First-principles data

compound, system, method, remark, result
gaseous Fe(dmbd)(CO)2, "name: dicarbonyl(2,3-dimethylbutadiene)iron", B2GP-PLYP-D3(BJ)//ωB97X-D3(BJ), not checked against measurements; spin-contaminated, anion VDE 2.15 eV
one Mo atom on free-standing graphene with a divacancy, -, HSE06+rVV10 on r²SCAN+rVV10 geometries, the same calculation in r2SCAN+rVV10 missed its lab check, "binding energy at the most stable site, relative to the free atom (positive = bound) 6.85 eV; transition-state energy for penetration relative to the free atom -5.26 eV; energy of the lowest-energy site referenced to the adatom on the pristine sheet -6.58 eV; saddle-point energy for permeation through the sheet, relative to an adatom on the pristine sheet -4.99 eV"
polar Pca2₁ Hf0.5Zr0.5O2 containing Ca on 3.12% of cation sites together with compensating O-site vacancies on 1.56% of O sites, "(001)-oriented film at -2% epitaxial strain, biaxial, one Zr16Hf15CaO63 special quasirandom structure, uniform switching through the t-phase", LDA, the same calculation in r2SCAN+rVV10 missed its lab check; real films switch at far lower fields, "Ec (intrinsic, max. path slope, forward) 9.0 MV/cm; intrinsic Ec from the steepest slope of the path (backward) 7.2 MV/cm"
the gas-phase dissociative ionization e⁻ + AlMe3(AsH3) → AlMe3 + AsH3⁺ + 2 e⁻, -, ωB97M-V//ωB97X-D3(BJ), not checked against measurements, thermodynamic threshold (T = 0 K) 10.01 eV